Simulation summary

Formula  Case  Functional  Remark  Result
interphase-boundary diffusion of P along coincidence-matched Rh(111)/O-terminated α-quartz SiO₂(0001)  matched at 13:4 surface cells, rotated by 13.9°, SiO2 strained by -1.5% and -1.5%  DFT-PBEsol  the same calculation in r2SCAN missed its lab check; an idealized interface; metastable, as the host can rebuild around the defect  segregation energy referenced to the solute's lowest-energy site in bulk Rh (negative values favor segregation) -1.41 eV
hydroxylated monoclinic HfO₂(1̄11) slab carrying 2.3 bridging and 2.3 terminal OH groups per square nanometer  gain peak (mostly the antisymmetric deformation of CH3 bonded to C) in the infrared difference spectrum (after less before, reacting groups only, field normal to the surface, 20 cm-1 line width) of the step O-H* + Ru(EtCp)(dmpd) → O-Ru(EtCp)* + Hdmpd (dmpd = 2,4-dimethylpentadienyl), 1.3 nm² cell  r2SCAN+rVV10  not checked against measurements; the product may have lower forms  increase in IIR per cell, reported as one line of the same peak amplitude 4.1 km/mol